First-principles data

CH8N4O4S (space group P-1), at 0.5 GPa | HSE06+D3(BJ) (remark: doubtful) | hole effective mass (harmonic mean over directions) 4.427 mₑ
Ta2AlScO8 (space group I-4, #82) | r2SCAN meta-GGA | calculated bandgap energy 4.02 eV
ZrSi5C6 (space group P-4m2, #115) | GFN1-xTB (tight binding) | calculated bandgap energy 0.89 eV
C20H12N4S4 (space group C2/c) | rVV10 (remark: doubtful: the cell isn't fully relaxed) | bulk modulus 12 GPa
SnGa4S7 (space group Pc), +2% biaxial strain in the (001) plane | r2SCAN meta-GGA | maximum distance from Ga to its first-shell neighbors 2.359 Å | relative change in the (001) interplanar spacing -0.693 %
orthorhombic perovskite calcium zirconium oxide, (010)-plane biaxial strain: +0.8% | HSE06 hybrid DFT | calculated direct band gap 5.623 eV | strain energy Es 1.477 meV per atom | mean in-plane stress (negative in compression) 2.774 GPa
CrTlF6 (space group R-3, #148), +1.5% biaxial strain in (0001), no Poisson relaxation | SOGGA11-X | calculated bandgap energy 6.14 eV
Zr4PSe5 (space group C2/m, #12) | r2SCAN meta-GGA | formation energy -1.59 eV per atom
In2Rh (space group Fmmm, #69) | r2SCAN meta-GGA | volumetric mass density 8.718 g/cm3 | mean nearest-neighbor separation 2.726 Å | length of lattice vector a 6.287 Å | b lattice parameter 6.293 Å | c lattice constant 12.81 Å | min. NN distance for Rh 2.696 Å
EuHCl (europium hydride chloride) (space group P4/nmm, #129), +1% uniaxial deformation along [110], cell otherwise fixed | HSE06 hybrid DFT | net spin moment 2.33 μB per atom
NbTaS4 (space group R3m, #160) | r²SCAN+D3(BJ) | electronic DOS in a window of about ±0.2 eV centered on the Fermi energy 0.610 states/eV per atom | polycrystalline shear modulus in the Voigt-Reuss-Hill approximation 35.09 GPa | Young's modulus (Voigt–Reuss–Hill average) 86.17 GPa | second-order elastic constant C11 195.4 GPa | second-order elastic constant C12 54.01 GPa | second-order elastic constant C13 9.09 GPa
Hf3VS8 (space group R-3m) | DFT-LDA (remark: doubtful) | electronic DOS in a window of about ±0.4 eV centered on the Fermi energy 0.354 states/eV per atom | highest spin magnetic moment among all atomic sites 0.921 μB
Sc2O3 (scandia) (space group R-3c, #167) | HSE06 hybrid DFT | formation energy -3.72 eV per atom; vs experiment: Sc2O3 (cubic, Ia-3): formation enthalpy = -1909 kJ/mol
Sc6RuSe2 (space group P-62m), at 3 GPa | DFT-LDA | electronic DOS in a window of about ±0.2 eV centered on the Fermi energy 0.990 states/eV per atom
MnCo4Pd4 (space group I4/mmm) | WC | electronic DOS in a window of about ±0.2 eV centered on the Fermi energy 0.958 states/eV per atom | spin polarization near EF -55.25 % | highest spin magnetic moment among all atomic sites 3.510 μB
IrFe4Ti (space group F-43m, #216), under uniaxial strain of +2.4% in the [001] direction | DFT (PBEsol) | volume per atom 12.0 Å3/atom